Calculated properties

At the B2GP-PLYP-D3(BJ)//ωB97X-D3(BJ) level, gaseous CFClBr (name: bromochlorofluoromethyl radical) (remark: not checked against measurements) shows a VIE of 8.98 eV, a VEA of 0.72 eV, an adiabatic electron affinity (EA_a) of 2.12 eV and a vertical detachment energy (VDE) of the anion of 3.36 eV.
According to r²SCAN+rVV10, a Si substitutional on Se in As2Se3 [C2/m] (on the 4i site with 3 As neighbours at a mean 2.64 Å) has a Si–Se nearest-neighbour bond length for charge 0 of 2.36 Å, a displacement of Si from the lattice site in charge state 0 of 0.85 Å, a Si–As nearest-neighbour bond length for charge -2 of 2.44 Å and a displacement of Si from the lattice site in charge state -2 of 0.20 Å.
According to rev-vdW-DF2, the elementary step CCN(ads) → CN(ads) + C(ads) on tetragonal WSi2(112) with Si termination has a carbon–carbon distance in the transition structure (bond being broken) of 2.08 Å, an imaginary frequency of the transition state (magnitude, rigid slab) of 283 1/cm, a net Bader charge of the adsorbate at the transition state of -2.61 e and a change in forward activation energy on including zero-point energy of -0.06 eV.
At the rev-vdW-DF2 level, solid In2(C10H22N2O2)(Me)4 (C10H22N2O2 has SMILES CC(C)(C)N([O-])CCN([O-])C(C)(C)C) (molecular crystal, space group C2/c, 2 formula units per primitive cell, hypothetical packing copied from the Ga analogue) (remark: this method missed its lab check on differences between like compounds; the real compound may be bridged, and far less volatile; this functional's sublimation energies depend on the pseudopotentials) shows a sublimation energy excluding zero-point and thermal contributions of 120.3 kJ mol⁻¹, a ΔH_sub(298 K) estimated as ΔE_static − 2RT of 115.4 kJ mol⁻¹, a crystal dissociation energy into unrelaxed monomers of 123.4 kJ mol⁻¹ and a negative of the intramolecular strain energy in the crystal of -3.0 kJ mol⁻¹.
At the r2SCAN level, a Ga atom (bonded to 4 O; 2.80 Å from the defect) at interstitial H (charge -1; as a hydroxyl; nearest metals Zn at 2.5 Å, Ga at 2.5 Å, In at 2.7 Å, Ga at 2.8 Å and Ga at 2.8 Å) in amorphous indium gallium zinc oxide with an atomic ratio of In:Ga:Zn = 2:2:1 (remark: such values missed their lab check; a learned potential made the glass; metals trap two of the electrons, and in HSE06 such forms are almost never as stable as charge +1) shows a ⁷¹Ga quadrupolar coupling constant C_Q of -18.6 MHz and a η (EFG) of 0.36.
According to CCSD(T)//ωB97X-D3(BJ), the gas-phase dissociative electron attachment e⁻ + AlCl2(NHMe) → AlCl2 + NHMe⁻ (remark: not checked against measurements) has a thermodynamic energy threshold E_thr at 0 K of 3.89 eV.
At the PBEsol level, Si substituting for Mo at the coincidence interface of tetragonal MoSi2(110) with Ta-terminated WC-type TaN(0001) (one antisite atom per 0.71 nm², matched at 4:9 surface cells, rotated by 0.1°, TaN strained by 2.8% and 2.5%) (remark: the same calculation in r2SCAN missed its lab check; an idealized interface, with no sites tried inside the TaN; the conductor would break within itself first) shows a Rice–Wang ΔW_sep per antisite atom (TaN fracture surface, < 0 embrittling) of -0.70 eV.
According to r2SCAN, the H–Ca complex (H_{i}–Ca_{Al}) in α-Al2O3 [R-3c] (charge +1, C1 symmetry, local vibrational mode: the 3rd highest of 3, a bend or wag of H across its bond to O) has a harmonic wavenumber of 1026 1/cm and a harmonic LVM frequency with one ¹⁶O located 0.99 Å from the defect H replaced by ¹⁸O of 1022 1/cm.